Relaxed structures from a DFT study of interstitial As in HfZrO4 (P21)

They can include metastable forms and reference structures, such as a clean host or a free molecule. Learned potentials proposed many of the starting structures, and made any amorphous part.

A periodic cell (AsHf16O64Zr16, charge +3), relaxed in r2SCAN with forces of up to 0.18 eV/Å left:
97
Lattice="-0.0046 0 10.5321 10.0993 0 5.2652 -0.0023 10.1551 5.266" pbc="T T T"
O 2.028 0.298 1.938
As 1.064 1.652 2.459
O 0.3 6.058 3.651
O 0.073 1.071 3.801
O 5.245 1.291 3.925
O 0.149 3.72 4.233
O 2.753 0.829 4.469
O 2.836 5.671 4.464
O 7.911 0.741 4.601
Hf 3.887 2.582 5.115
Hf 6.203 0.045 5.437
Hf 1.164 5.074 5.602
O 2.135 8.217 5.89
O 2.22 3.277 6.006
O 7.308 3.329 6.061
O 9.955 1.213 6.455
O 4.818 1.289 6.484
O 4.824 6.344 6.471
O 4.884 3.815 6.663
O 2.15 0.671 7.175
O 7.159 0.72 7.195
O 2.169 5.81 7.207
O 7.193 5.882 7.168
Zr 1.175 7.66 7.729
Zr 6.19 7.668 7.707
Zr 1.187 2.489 7.751
Zr 6.165 2.529 7.76
Zr 3.849 0.003 8.075
Zr 8.702 4.992 8.059
Zr 3.891 5.096 8.06
Zr 3.934 10.154 8.125
O 2.856 3.278 8.64
O 2.904 8.336 8.614
O 7.884 8.328 8.633
O 7.884 3.226 8.665
O 0.157 6.303 9.006
O 0.159 1.17 9.105
O 5.261 6.364 9.132
O 5.188 1.277 9.163
O 0.182 3.742 9.338
O 5.224 3.818 9.335
O 0.169 8.802 9.349
O 5.237 8.925 9.312
O 7.844 0.699 9.825
O 7.904 5.819 9.833
O 2.868 5.881 9.774
O 2.796 0.759 9.867
Hf 3.872 7.628 10.339
Hf 8.87 2.476 10.408
Hf 3.824 2.575 10.39
Hf 8.841 7.6 10.378
Hf 1.168 5.116 10.463
Hf 6.156 0.005 10.702
Hf 6.218 5.077 10.685
Hf 1.17 10.084 10.721
O 2.209 8.356 11.234
O 7.285 3.308 11.278
O 2.239 3.436 11.267
O 7.259 8.414 11.273
O 9.902 1.232 11.693
O 9.868 6.341 11.683
O 4.886 6.391 11.729
O 4.768 1.285 11.793
O 4.937 3.831 11.925
O 4.844 8.918 11.907
O 9.871 8.862 11.897
O 9.94 3.783 12.01
O 2.318 5.787 12.374
O 7.161 0.703 12.454
O 7.16 5.801 12.461
Zr 6.239 2.532 13.011
Zr 1.169 7.593 12.953
Zr 6.186 7.672 12.971
Zr 1.457 4.163 13.241
Zr 4.189 5.15 13.349
Zr 8.853 5.053 13.299
Zr 8.731 9.977 13.318
O 3.115 3.298 13.847
O 7.942 3.201 13.905
O 7.901 8.233 13.895
O 2.862 8.325 13.883
O 5.321 6.41 14.468
O 5.359 3.842 14.6
O 0.151 8.724 14.551
O 5.211 8.899 14.58
O 7.943 5.751 15.127
Hf 8.907 2.546 15.634
Hf 3.856 7.596 15.624
Hf 8.908 7.571 15.655
Hf 1.142 9.987 15.805
Hf 6.252 5.09 15.998
O 7.225 8.374 16.498
O 10.047 6.377 16.865
O 9.917 3.901 17.221
O 4.799 8.892 17.169
O 9.895 8.868 17.214
Zr 8.858 10.127 18.573

A periodic cell (AsHf16O64Zr16, charge -1), relaxed in r2SCAN with forces of up to 0.58 eV/Å left:
97
Lattice="-0.0046 0 10.5321 10.0993 0 5.2652 -0.0023 10.1551 5.266" pbc="T T T"
O 1.989 0.342 2.136
Zr 1.164 2.525 2.497
O 2.912 3.159 3.326
O 0.195 1.334 3.897
O 5.238 1.264 3.861
O 0.168 6.43 3.911
O 0.22 3.891 4.047
O 2.88 0.733 4.6
O 2.869 5.804 4.591
Hf 3.873 2.542 5.136
Hf 6.257 0.027 5.411
Hf 1.165 0.065 5.434
Hf 1.175 5.148 5.442
O 2.171 3.307 5.924
O 2.169 8.297 5.906
O 7.285 3.314 5.966
O 4.882 1.274 6.435
O 9.842 1.331 6.518
O 4.822 6.357 6.497
O 4.877 3.827 6.72
O 7.23 0.723 7.147
O 2.124 0.727 7.195
O 2.148 5.769 7.241
O 7.147 5.761 7.246
Zr 1.159 2.606 7.706
Zr 6.284 2.569 7.707
Zr 1.223 7.741 7.705
Zr 6.201 7.608 7.771
Zr 8.924 0.061 8.05
Zr 3.841 5.039 8.107
Zr 8.903 5.149 8.112
Zr 3.866 10.152 8.079
O 2.967 3.065 8.444
O 8.02 3.237 8.572
O 2.964 8.3 8.594
O 7.946 8.356 8.604
O 5.313 1.147 9.002
O 0.088 6.522 9.074
O 0.217 1.362 9.17
O 5.177 6.299 9.163
O 5.363 3.708 9.327
O 0.22 3.937 9.309
O 5.263 8.888 9.318
O 0.194 8.97 9.313
O 2.951 0.419 9.752
O 7.929 0.739 9.838
O 2.695 6.024 9.841
O 7.893 5.831 9.851
Hf 3.942 2.202 10.118
Hf 8.961 2.597 10.357
Hf 3.857 7.643 10.376
Hf 8.934 7.669 10.377
Hf 6.215 5.018 10.745
Hf 0.834 5.397 10.669
Hf 1.211 0.091 10.76
As 2.828 4.145 11.103
O 2.186 2.26 11.24
O 7.33 3.263 11.228
O 7.256 8.403 11.219
O 2.202 8.471 11.239
O 4.898 1.288 11.697
O 4.829 6.355 11.731
O 9.931 6.422 11.741
O 9.902 1.355 11.76
O 9.916 3.89 11.908
O 4.897 8.876 11.886
O 9.893 8.942 11.904
O 5.288 3.957 12.267
O 7.235 0.662 12.434
O 7.266 5.894 12.419
O 2 6.017 12.51
Zr 6.212 7.619 12.989
Zr 1.147 7.736 13.032
Zr 6.329 2.507 13.09
Zr 3.845 10.069 13.209
Zr 8.912 5.17 13.286
Zr 8.942 0.06 13.353
Zr 3.828 5.046 13.356
O 2.953 8.237 13.812
O 7.997 3.32 13.885
O 7.903 8.395 13.87
O 5.284 6.344 14.417
O 5.26 8.857 14.577
O 0.19 8.992 14.623
O 5.208 3.801 14.739
O 7.887 0.849 15.057
O 7.931 5.84 15.128
Hf 8.977 2.627 15.633
Hf 3.889 7.621 15.611
Hf 8.854 7.753 15.598
Hf 6.208 5.111 15.983
Hf 6.248 10.128 15.954
O 7.18 8.328 16.509
O 9.685 6.53 17.106
O 9.968 3.905 17.156
O 4.849 8.896 17.194
O 9.878 8.997 17.157

A periodic cell (AsHf16O64Zr16, charge +1), relaxed in r2SCAN with forces of up to 0.30 eV/Å left:
97
Lattice="-0.0046 0 10.5321 10.0993 0 5.2652 -0.0023 10.1551 5.266" pbc="T T T"
O 2.183 0.783 1.889
Zr 1.167 2.58 2.481
Zr 3.866 0.031 2.76
O 2.886 3.231 3.345
O 5.225 1.26 3.841
O 0.224 1.292 3.851
O 0.126 6.388 3.941
O 0.221 3.847 4.072
O 7.891 0.778 4.52
O 2.868 0.713 4.555
O 2.809 5.873 4.631
Hf 3.871 2.51 5.125
Hf 1.185 0.009 5.437
Hf 6.252 0.005 5.419
Hf 1.143 5.106 5.473
O 7.259 3.277 5.941
O 2.207 3.31 5.964
O 2.203 8.391 5.998
O 4.887 1.258 6.438
O 9.921 1.3 6.463
O 4.833 6.341 6.47
O 4.87 3.796 6.676
O 7.252 0.696 7.147
O 2.174 0.753 7.165
O 7.135 5.725 7.25
O 2.154 5.784 7.266
Zr 6.305 2.533 7.683
Zr 1.181 2.564 7.723
Zr 1.184 7.645 7.747
Zr 6.213 7.594 7.761
Zr 3.892 5.014 8.022
Zr 8.939 0.033 8.055
Zr 8.883 5.106 8.121
O 2.948 3.195 8.551
O 8.038 3.199 8.578
O 7.941 8.32 8.607
O 2.885 8.359 8.624
O 5.258 1.188 9.048
O 0.197 1.291 9.13
O 5.107 6.322 9.131
O 5.475 3.682 9.233
O 0.101 6.402 9.156
O 0.169 3.844 9.329
O 0.198 8.914 9.318
O 5.271 8.898 9.309
O 2.857 0.691 9.781
O 7.928 0.719 9.829
O 7.869 5.844 9.841
O 2.594 5.952 9.955
Hf 3.99 2.377 10.184
Hf 8.968 2.537 10.353
Hf 8.927 7.649 10.378
Hf 3.893 7.75 10.353
Hf 1.173 0.019 10.708
Hf 6.284 4.994 10.694
Hf 0.798 5.191 10.742
O 2.184 3.289 11.13
As 3.495 4.735 11.067
O 7.34 3.272 11.237
O 7.245 8.376 11.233
O 2.221 8.416 11.283
O 4.892 1.252 11.68
O 9.925 1.29 11.735
O 4.868 6.386 11.667
O 9.893 6.379 11.773
O 9.93 3.833 11.941
O 4.873 8.886 11.906
O 9.923 8.911 11.933
O 5.098 3.786 12.118
O 7.231 0.663 12.429
O 7.203 5.812 12.44
O 1.843 5.782 12.589
Zr 1.15 7.633 13.04
Zr 6.23 7.617 12.991
Zr 6.312 2.471 13.054
Zr 8.939 0.002 13.318
Zr 8.882 5.107 13.309
Zr 3.843 10.109 13.275
Zr 3.828 5.068 13.516
O 7.958 3.272 13.878
O 2.885 8.299 13.883
O 7.914 8.359 13.868
O 5.248 6.356 14.425
O 0.18 8.921 14.609
O 5.234 8.87 14.585
O 5.208 3.801 14.689
O 7.892 5.82 15.104
Hf 8.921 2.532 15.614
Hf 8.868 7.693 15.605
Hf 3.882 7.644 15.656
Hf 6.244 10.115 15.948
Hf 6.218 5.088 15.977
O 7.195 8.317 16.507
O 9.682 6.426 17.06
O 9.866 3.832 17.19
O 4.856 8.877 17.206
O 9.904 8.913 17.174

A periodic cell (AsHf32O128Zr32, charge +3), relaxed in r2SCAN:
193
Lattice="10.1016 -10.1551 -0.0009 -10.1016 -10.1551 0.0009 -10.097 0 -10.5312" pbc="T T T"
Hf -13.973 -15.226 -10.358
Hf -8.919 -15.248 -10.353
Hf -8.928 -5.089 -10.372
Hf -8.909 -10.16 -10.343
Hf -3.873 -10.153 -10.341
Hf -13.93 -10.14 -10.309
Hf -13.99 -5.077 -10.342
O -7.898 -17.096 -9.796
O -12.938 -11.958 -9.816
O -7.884 -11.964 -9.815
O -2.802 -11.944 -9.799
O -12.944 -6.879 -9.822
O -7.881 -6.865 -9.825
O -2.829 -6.888 -9.831
O -7.884 -1.792 -9.776
As -19.231 -10.141 -9.563
O -10.29 -13.97 -9.327
O -5.239 -13.952 -9.311
O -15.349 -8.865 -9.255
O -10.269 -8.88 -9.305
O -5.233 -8.878 -9.313
O -10.27 -3.768 -9.333
O -5.259 -3.795 -9.331
O -0.269 -8.86 -9.152
O -10.285 -16.5 -9.134
O -5.219 -16.485 -9.129
O -15.31 -11.418 -9.114
O -10.265 -11.427 -9.107
O -5.208 -11.418 -9.116
O -10.273 -6.333 -9.126
O -5.207 -6.338 -9.126
O -0.111 -11.377 -8.918
O -7.946 -14.565 -8.599
O -13.008 -14.534 -8.607
O -2.869 -14.508 -8.617
O -2.908 -9.463 -8.568
O -12.982 -9.44 -8.579
O -7.919 -9.445 -8.585
O -7.929 -4.408 -8.607
O -8.039 -19.658 -8.376
Zr -13.949 -12.695 -8.059
Zr -8.903 -12.702 -8.059
Zr -8.905 -7.602 -8.056
Zr -8.944 -17.66 -7.979
Zr -3.862 -12.684 -8.049
Zr -13.952 -7.594 -8.049
Zr -3.854 -7.603 -8.05
Zr -8.832 -2.636 -7.965
Zr -11.298 -15.215 -7.742
Zr -6.216 -15.219 -7.726
Zr -16.237 -10.16 -7.664
Zr -11.259 -10.145 -7.724
Zr -6.221 -10.149 -7.721
Zr -11.287 -5.083 -7.723
Zr -6.203 -5.081 -7.726
Zr -1.286 -10.121 -7.544
O -7.199 -17.066 -7.169
O -12.249 -11.992 -7.182
O -7.198 -11.988 -7.179
O -12.237 -6.912 -7.181
O -7.179 -6.916 -7.178
O -2.134 -6.924 -7.171
O -7.172 -1.825 -7.167
O -2.17 -11.963 -7.131
O -9.92 -13.967 -6.679
O -4.853 -13.964 -6.663
O -9.893 -8.898 -6.679
O -4.868 -3.801 -6.656
O -14.924 -8.881 -6.623
O -4.858 -8.882 -6.649
O 0.19 -8.858 -6.582
O -9.927 -3.828 -6.645
O -9.905 -16.479 -6.472
O -4.849 -16.502 -6.469
O -14.934 -11.413 -6.462
O -4.846 -11.427 -6.454
O -9.882 -6.354 -6.464
O -4.831 -6.337 -6.468
O -9.897 -11.427 -6.45
O 0.195 -11.431 -6.376
O -7.235 -14.498 -5.974
O -2.195 -14.498 -5.959
O -7.274 -4.307 -5.986
O -2.21 -4.321 -5.976
O -12.275 -9.43 -5.944
O -7.226 -9.425 -5.894
O -2.211 -9.371 -5.878
O 2.902 -9.444 -5.925
Hf -11.29 -12.697 -5.455
Hf -6.207 -7.6 -5.451
Hf -6.215 -17.781 -5.41
Hf -6.211 -12.711 -5.44
Hf -1.153 -12.704 -5.387
Hf -11.26 -7.631 -5.436
Hf -1.134 -7.588 -5.385
Hf -6.223 -2.532 -5.412
Hf -8.894 -15.266 -5.129
Hf -3.867 -15.244 -5.103
Hf -8.915 -10.196 -5.116
Hf -3.866 -10.178 -5.091
Hf 1.19 -10.155 -5.053
Hf -13.976 -10.137 -5.09
Hf -8.932 -5.064 -5.099
Hf -3.881 -5.06 -5.096
O -2.851 -17.049 -4.564
O -7.896 -12.01 -4.564
O -7.894 -6.878 -4.567
O 2.192 -6.914 -4.578
O -2.827 -11.954 -4.544
O 2.21 -11.974 -4.541
O -2.815 -6.836 -4.541
O -2.813 -1.755 -4.529
O -5.238 -13.966 -4.054
O -10.215 -8.891 -4.112
O -5.198 -8.851 -4.061
O -5.259 -3.805 -4.058
O -0.194 -3.848 -4.109
O -0.188 -13.961 -4.039
O -0.207 -8.887 -4.016
O 4.856 -8.873 -4.033
O -5.239 -16.493 -3.864
O -0.211 -16.479 -3.884
O -5.188 -11.443 -3.866
O 4.875 -11.414 -3.867
O -0.155 -6.358 -3.865
O -5.234 -6.337 -3.874
O -10.245 -11.446 -3.836
O -0.161 -11.426 -3.812
O -7.925 -14.595 -3.377
O -2.919 -19.562 -3.349
O -2.891 -14.55 -3.336
O 2.145 -14.57 -3.33
O -2.928 -9.484 -3.294
O 2.166 -9.457 -3.309
O -2.901 -4.371 -3.342
O -7.873 -9.495 -3.18
Zr -8.957 -12.89 -2.897
Zr -8.936 -7.498 -2.857
Zr -3.888 -17.731 -2.796
Zr -3.809 -12.731 -2.788
Zr 1.195 -12.691 -2.768
Zr 1.199 -7.626 -2.765
Zr -3.819 -7.55 -2.809
Zr -3.92 -2.546 -2.798
Zr -11.431 -10.223 -2.529
Zr -5.859 -10.077 -2.507
Zr -6.24 -5.078 -2.455
Zr -1.209 -5.137 -2.492
Zr -6.2 -15.232 -2.446
Zr -1.18 -15.213 -2.441
Zr -1.173 -10.152 -2.439
Zr 3.881 -10.143 -2.443
O -2.158 -17.062 -1.904
O -2.129 -12.019 -1.911
O 2.916 -12 -1.913
O -7.278 -11.865 -1.942
O -7.203 -6.938 -1.897
O -2.122 -6.948 -1.908
O 2.91 -6.898 -1.91
O -2.227 -1.851 -1.913
O -9.965 -8.893 -1.573
O 0.194 -13.979 -1.378
O -4.877 -13.942 -1.381
Hf -8.489 -10.314 -1.394
O 0.208 -8.899 -1.374
O 5.261 -8.875 -1.382
O 0.144 -3.898 -1.444
O -4.875 -3.803 -1.389
O -4.686 -8.819 -1.342
O -4.852 -16.482 -1.198
O 0.207 -16.526 -1.211
O -4.828 -11.407 -1.208
O 0.216 -11.434 -1.173
O 5.253 -11.416 -1.181
O 0.207 -6.378 -1.187
O -4.838 -6.318 -1.21
O 0.101 -1.429 -1.244
O -2.204 -14.491 -0.695
O 2.86 -14.516 -0.681
O -6.933 -9.438 -0.653
O 2.869 -9.416 -0.68
O 7.935 -9.442 -0.689
O -2.22 -4.37 -0.715
O 2.807 -4.252 -0.738
O -2.139 -9.465 -0.644
Hf -1.205 -17.785 -0.2
Hf -1.153 -12.689 -0.15
Hf 3.88 -12.694 -0.159
Hf 3.885 -7.624 -0.153
Hf -1.248 -2.644 -0.193
Hf -6.219 -12.678 -0.132
Hf -6.178 -7.568 -0.134
Hf -1.151 -7.637 -0.137

A periodic cell (AsHf16O64Zr16, atomic moments summing to 0.8 μB), relaxed in r2SCAN with forces of up to 0.44 eV/Å left:
97
Lattice="-0.0046 0 10.5321 10.0993 0 5.2652 -0.0023 10.1551 5.266" pbc="T T T"
O 2.035 0.429 2.113
Zr 1.196 2.508 2.46
O 2.891 3.246 3.293
O 5.245 1.275 3.85
O 0.208 1.329 3.889
O 0.144 6.429 3.945
O 0.205 3.883 4.079
O 2.889 0.748 4.588
O 2.849 5.823 4.611
Hf 3.883 2.543 5.098
Hf 6.27 0.026 5.419
Hf 1.181 0.06 5.436
Hf 1.155 5.13 5.463
O 2.192 3.303 5.933
O 2.18 8.322 5.946
O 7.286 3.302 5.952
O 4.885 1.278 6.429
O 9.83 1.312 6.516
O 4.838 6.34 6.474
O 4.875 3.807 6.649
O 2.145 0.738 7.199
O 7.221 0.688 7.17
O 7.141 5.733 7.248
O 2.15 5.766 7.259
Zr 6.292 2.545 7.692
Zr 1.175 2.596 7.717
Zr 1.209 7.711 7.721
Zr 6.228 7.59 7.767
Zr 3.891 5.01 8.028
Zr 8.94 0.058 8.059
Zr 8.895 5.124 8.145
Zr 3.881 10.147 8.063
O 2.968 3.115 8.495
O 8.039 3.207 8.567
O 2.939 8.306 8.627
O 7.954 8.352 8.611
O 5.28 1.174 9.044
O 0.21 1.35 9.15
O 0.099 6.479 9.147
O 5.443 3.703 9.233
O 5.132 6.315 9.157
O 0.214 3.918 9.343
O 5.277 8.901 9.319
O 0.208 8.957 9.315
O 2.976 0.453 9.774
O 7.932 0.724 9.847
O 7.859 5.84 9.849
O 2.622 6.029 9.875
Hf 3.932 2.267 10.199
Hf 8.955 2.577 10.36
Hf 3.895 7.731 10.378
Hf 8.949 7.687 10.384
Hf 6.205 5.016 10.698
Hf 0.8 5.325 10.749
Hf 1.228 0.122 10.756
As 3.215 4.599 10.902
O 2.11 2.356 11.142
O 7.297 3.277 11.231
O 7.249 8.372 11.23
O 2.221 8.462 11.264
O 4.876 1.22 11.71
O 4.818 6.376 11.73
O 9.918 1.339 11.752
O 9.897 6.408 11.778
O 9.917 3.871 11.937
O 4.903 8.885 11.895
O 9.91 8.937 11.915
O 5.013 3.78 12.064
O 7.229 0.69 12.444
O 7.185 5.798 12.451
O 1.91 5.942 12.586
Zr 6.293 2.519 13.04
Zr 6.234 7.622 13
Zr 1.147 7.73 13.06
Zr 3.858 10.092 13.236
Zr 8.942 0.055 13.341
Zr 8.891 5.146 13.309
Zr 3.805 5.114 13.403
O 2.949 8.239 13.829
O 7.977 3.288 13.876
O 7.927 8.364 13.866
O 5.247 6.345 14.41
O 5.225 3.819 14.642
O 5.273 8.854 14.581
O 0.204 8.992 14.623
O 7.907 0.809 15.075
O 7.911 5.844 15.119
Hf 8.967 2.587 15.625
Hf 3.883 7.639 15.635
Hf 8.873 7.75 15.606
Hf 6.22 5.098 15.966
Hf 6.246 10.117 15.958
O 7.198 8.329 16.519
O 9.671 6.497 17.106
O 9.98 3.879 17.186
O 4.861 8.86 17.208
O 9.895 8.977 17.164

A periodic cell (AsHf16O64Zr16, charge +4, atomic moments summing to 0.8 μB), relaxed in r2SCAN with forces of up to 0.24 eV/Å left:
97
Lattice="-0.0046 0 10.5321 10.0993 0 5.2652 -0.0023 10.1551 5.266" pbc="T T T"
O 2.148 0.7 2.076
Zr 1.132 2.592 2.482
Zr 3.949 0.026 2.888
O 2.885 3.235 3.33
O 0.069 6.393 3.813
O 0.181 1.281 3.896
O 5.246 1.296 3.909
O 0.212 3.859 3.973
O 7.864 0.788 4.542
O 2.866 0.717 4.665
Hf 3.841 2.513 5.09
Hf 1.133 5.135 5.328
Hf 6.259 0.031 5.467
O 2.178 3.316 5.906
O 7.274 3.304 5.954
O 2.21 8.377 6.098
O 4.855 6.357 6.423
As 1.038 9.905 6.359
O 4.888 1.302 6.484
O 9.881 1.154 6.559
O 4.886 3.801 6.633
O 2.294 5.721 6.963
O 7.321 5.964 6.968
O 7.195 0.71 7.244
O 2.225 0.76 7.348
O 0.162 8.907 7.452
Zr 1.134 2.67 7.63
Zr 6.301 2.568 7.725
Zr 6.2 7.621 7.732
Zr 4.137 0.095 8.028
Zr 3.924 5.013 8.026
Zr 8.886 5.08 7.977
Zr 1.436 7.259 7.954
O 2.844 3.306 8.61
O 7.972 3.274 8.587
O 7.901 8.29 8.676
O 2.886 8.443 8.688
O 0.073 1.318 8.965
O 0.044 6.315 9.12
O 5.183 6.339 9.102
O 5.319 1.323 9.171
O 0.173 3.795 9.221
O 5.225 3.811 9.29
O 5.283 8.899 9.348
O 2.637 6.005 9.554
O 7.794 5.755 9.672
O 2.987 0.745 9.81
O 7.823 0.86 9.918
O 9.994 8.996 10.028
Hf 3.839 2.537 10.356
Hf 8.953 2.567 10.364
Hf 8.726 7.419 10.43
Hf 3.893 7.639 10.351
Hf 1.135 4.997 10.588
Hf 6.176 5.039 10.664
Hf 6.161 0.061 10.752
Hf 1.187 10.098 10.849
O 2.134 3.191 11.178
O 7.26 3.345 11.258
O 2.234 8.264 11.284
O 7.3 8.466 11.324
O 9.916 1.281 11.711
O 4.833 6.329 11.711
O 9.992 6.409 11.723
O 4.784 1.289 11.779
O 9.888 3.879 11.822
O 4.853 3.807 11.889
O 4.886 8.877 11.936
O 2.26 5.564 12.231
O 7.303 5.953 12.246
O 7.112 0.788 12.467
O 0.333 9.072 12.742
Zr 6.211 2.576 12.995
Zr 1.425 7.216 12.987
Zr 6.218 7.607 12.99
Zr 3.921 5.018 13.307
Zr 8.848 5.069 13.25
Zr 8.796 10.146 13.617
O 7.917 3.27 13.872
O 2.798 8.513 13.921
O 7.834 8.312 13.979
Hf 1.397 9.973 14.338
O 5.164 6.359 14.387
O 5.208 3.816 14.562
O 5.221 8.905 14.619
O 2.64 6.075 14.784
O 7.753 5.77 14.923
O 9.922 8.95 15.255
Hf 8.922 2.508 15.582
Hf 3.876 7.657 15.641
Hf 8.697 7.433 15.694
Hf 6.173 5.041 15.933
O 7.365 8.575 16.677
O 9.989 6.368 16.965
O 9.873 3.785 17.106
O 4.865 8.887 17.217
Zr 8.668 10.093 18.603

A periodic cell (AsHf32O128Zr32, charge +4, atomic moments summing to 0.8 μB), relaxed in r2SCAN:
193
Lattice="10.1016 -10.1551 -0.0009 -10.1016 -10.1551 0.0009 -10.097 0 -10.5312" pbc="T T T"
Hf -8.932 -15.256 -10.383
Hf -13.973 -15.246 -10.362
Hf -14.027 -5.106 -10.353
Hf -8.952 -5.073 -10.376
Hf -8.925 -10.16 -10.329
Hf -13.931 -10.141 -10.309
Hf -3.918 -10.145 -10.332
O -7.908 -17.065 -9.814
O -7.899 -11.966 -9.797
O -12.943 -11.946 -9.799
O -12.956 -6.878 -9.825
O -2.833 -6.876 -9.833
O -7.891 -6.822 -9.839
O -2.825 -11.882 -9.74
O -7.896 -1.752 -9.696
As -9.025 -0.255 -9.568
O -10.317 -14.014 -9.352
O -5.282 -3.816 -9.36
O -5.255 -13.966 -9.321
O -0.184 -8.999 -9.297
O -15.376 -8.891 -9.293
O -10.3 -8.893 -9.327
O -5.251 -8.884 -9.314
O -10.25 -3.803 -9.288
O -10.308 -16.576 -9.166
O -5.233 -16.507 -9.136
O -15.33 -11.438 -9.112
O -5.245 -11.425 -9.098
O -5.22 -6.352 -9.129
O -10.292 -6.34 -9.149
O -10.256 -11.455 -9.032
O -2.848 -14.444 -8.678
O -0.004 -11.45 -8.694
O -7.867 -4.382 -8.701
O -7.96 -14.553 -8.629
O -13.031 -14.538 -8.617
O -12.998 -9.448 -8.58
O -7.918 -9.411 -8.603
O -2.89 -9.426 -8.595
O -7.984 -19.677 -8.475
Zr -13.983 -12.714 -8.068
Zr -13.971 -7.611 -8.059
Zr -8.943 -7.617 -8.061
Zr -3.874 -7.622 -8.062
Zr -8.947 -17.743 -8.044
Zr -8.902 -12.748 -8.048
Zr -3.895 -12.684 -8.033
Zr -11.319 -15.283 -7.808
Zr -8.774 -2.76 -7.796
Zr -6.242 -15.249 -7.746
Zr -16.232 -10.156 -7.663
Zr -11.285 -10.169 -7.694
Zr -6.253 -10.148 -7.714
Zr -11.338 -5.104 -7.727
Zr -6.207 -5.117 -7.745
Zr -1.291 -10.148 -7.577
O -7.225 -17.092 -7.204
O -12.31 -12.012 -7.162
O -12.278 -6.896 -7.191
O -7.22 -6.895 -7.173
O -2.165 -6.945 -7.185
O -2.201 -11.957 -7.107
O -7.267 -11.944 -7.146
O -7.164 -1.77 -7.138
O -9.98 -14.015 -6.722
O -4.891 -13.982 -6.68
O -9.914 -8.927 -6.717
O -4.883 -8.893 -6.655
O -4.916 -3.826 -6.662
O -14.939 -8.884 -6.631
O 0.166 -8.901 -6.638
O -10.013 -3.87 -6.62
O -9.922 -16.525 -6.524
O -4.886 -16.511 -6.475
O -9.903 -6.372 -6.477
O -4.873 -6.359 -6.467
O -14.912 -11.429 -6.434
O -4.872 -11.434 -6.444
O 0.19 -11.481 -6.264
O -10.01 -11.463 -6.24
O -7.423 -4.166 -6.104
O -7.288 -14.486 -6.027
O -2.257 -14.488 -5.979
O -12.318 -9.387 -5.977
O 2.87 -9.441 -5.958
O -2.261 -4.384 -6.023
O -7.261 -9.417 -5.898
O -2.222 -9.391 -5.89
Hf -11.388 -12.83 -5.494
Hf -6.252 -17.796 -5.427
Hf -6.215 -12.727 -5.449
Hf -1.199 -12.704 -5.362
Hf -11.276 -7.643 -5.445
Hf -6.24 -7.621 -5.443
Hf -1.162 -7.603 -5.413
Hf -6.227 -2.511 -5.403
Hf -8.943 -15.28 -5.199
Hf -3.891 -15.259 -5.112
Hf -3.882 -10.174 -5.082
Hf -13.972 -10.114 -5.084
Hf -8.979 -5.06 -5.101
Hf -3.929 -5.108 -5.1
Hf -8.889 -10.236 -5.039
Hf 1.176 -10.151 -5.045
O -2.864 -17.031 -4.569
O 2.135 -6.959 -4.63
O -2.846 -6.852 -4.558
O -7.894 -6.815 -4.575
O -7.863 -12.071 -4.521
O -2.853 -11.944 -4.515
O 2.245 -11.917 -4.497
O -12.696 -11.751 -4.381
O -10.21 -8.885 -4.176
O -5.272 -13.98 -4.054
O -10.221 -13.887 -4.098
O -5.212 -8.858 -4.062
O 4.833 -8.893 -4.057
O -5.27 -3.816 -4.072
O -0.214 -13.955 -4.031
O -0.219 -8.868 -4.035
O -5.262 -16.52 -3.873
O -0.239 -16.466 -3.897
O 4.94 -11.432 -3.858
O -5.24 -6.344 -3.866
O -0.207 -6.306 -3.912
O -5.208 -11.443 -3.841
O -0.172 -11.42 -3.763
O -7.895 -14.769 -3.456
O -2.918 -19.494 -3.376
O 2.141 -14.529 -3.375
O -2.868 -4.305 -3.421
O -2.928 -14.541 -3.339
O -2.931 -9.471 -3.299
O 2.153 -9.428 -3.306
O -9.79 -11.227 -3.204
O -7.836 -9.394 -3.246
Zr -8.964 -7.47 -2.884
Zr -3.889 -17.738 -2.799
Zr -8.704 -13.09 -2.781
Zr -3.828 -12.721 -2.777
Zr 1.181 -12.682 -2.757
Zr -3.824 -7.566 -2.803
Zr 1.172 -7.592 -2.802
Zr -3.924 -2.568 -2.772
Zr -6.159 -15.286 -2.457
Zr -11.555 -10.3 -2.472
Zr 3.851 -10.151 -2.458
Zr -5.923 -10.067 -2.497
Zr -6.274 -5.08 -2.465
Zr -1.217 -5.079 -2.5
Zr -1.211 -15.202 -2.441
Zr -1.183 -10.138 -2.431
O -2.196 -17.024 -1.893
O -2.159 -11.999 -1.892
O 2.899 -11.988 -1.898
O -7.302 -11.799 -1.875
O -7.249 -6.881 -1.907
O -2.134 -6.908 -1.928
O 2.887 -6.9 -1.91
O -2.226 -1.913 -1.83
Hf -8.689 -10.296 -1.587
O -10.062 -8.835 -1.628
O 0.172 -13.967 -1.389
O -4.925 -13.939 -1.37
O 0.194 -8.864 -1.387
O 5.21 -8.88 -1.404
O -4.889 -3.818 -1.404
O 0.072 -3.774 -1.421
O -4.75 -8.835 -1.346
O -4.882 -16.489 -1.191
O 0.178 -16.51 -1.228
O -4.859 -11.406 -1.184
O 5.248 -11.43 -1.17
O -4.873 -6.337 -1.216
O 0.196 -6.313 -1.228
O 0.184 -11.42 -1.134
O 2.657 -4.095 -0.915
O -2.238 -14.463 -0.71
O 2.83 -14.489 -0.705
O -7.132 -9.381 -0.746
O -2.173 -9.424 -0.66
O 2.846 -9.43 -0.68
O 7.837 -9.41 -0.735
O -2.262 -4.408 -0.738
O -0.069 -1.195 -0.709
Hf -1.206 -17.815 -0.217
Hf 3.855 -12.693 -0.153
Hf -6.228 -7.595 -0.164
Hf -1.158 -7.615 -0.158
Hf 3.846 -7.648 -0.16
Hf -6.201 -12.663 -0.142
Hf -1.171 -12.694 -0.142
Hf -1.323 -2.703 -0.06
